silicon ejected from its lattice site in GaAs under an applied strain of +1.5% by VASP (LDA) → displacement threshold 7.88 eV, recombination barrier 0.585 eV, defect-pair relaxation volume V<sub>rel</sub> 2.98 Å^3
Ce<sub>2</sub>PON (space group No. 156) by r2SCAN → volume 18 Å³/atom
TmBO<sub>3</sub> (space group No. 63) by r2SCAN (remark: 4f moments left out) → total magnetic moment per atom 0.0 μB/atom
Al with 0.15% Y, 200 nm grains and Σ5(310) boundaries by VASP (PBEsol) with Borisov's relation → solvent diffusion activation energy in the segregant-covered boundary 1.30 eV, solute concentration in the grain interior 0.086 at%, E<sub>seg</sub> -1.34 eV, decimal logarithm of the life in hours 3.61
RbKSiF6 (space group F-43m) by r2SCAN → volume 16 Å³/atom
beryllium-doped GaAs with a dopant concentration of 10^19.25 cm⁻³, annealed at 550 °C after growth at 550 °C, an anion share of 0.52 and a hydrogen partial pressure of 10^−1 bar by HSE (33% exact exchange) defect energies in mass action (remark: in holes, at the solubility limit) → common logarithm of the doping limit per cubic centimetre 19.46
Ba<sub>2</sub>Pd<sub>2</sub>As (space group No. 71) by r2SCAN → volume 26 Å³/atom
BaYCuTe<sub>3</sub> (space group No. 63) by HSE06 → calculated smallest valence-to-conduction band separation at the same k-point 1.50 eV
Pd2HfIn (space group Fm-3m) by r2SCAN → volume 18 Å³/atom
Pd3Zn/Pd(111), 60 °C, 100 Pa by VASP (RPBE) → E<sub>exch</sub> with layer 2 (minimum) -0.27 eV, ΔE‡(O + H) 1.25 eV, E<sub>a</sub>(OH + H) 0.92 eV, log10 of the cleaning time in s 4.17
Rh3Ir2Sn2P (space group I4mm) by r2SCAN → calculated band-gap energy 0.0 eV
CoGa3 (space group Cmcm) by r2SCAN → total magnetic moment per atom 0.0 μB/atom
BaRu2P2 (space group I4/mmm) by r2SCAN → total magnetic moment per atom 0.0 μB/atom
CaPd<sub>2</sub>In (space group No. 225), (110) face by PBE → vacuum work function 3.4 eV
CsAs<sub>4</sub>O<sub>6</sub>F (space group No. 191) by optB86b-vdW → formation energy per atom -1.5 eV atom⁻¹
Cu3Ga2Al3 (space group R3m) by r2SCAN → volume 15 Å³/atom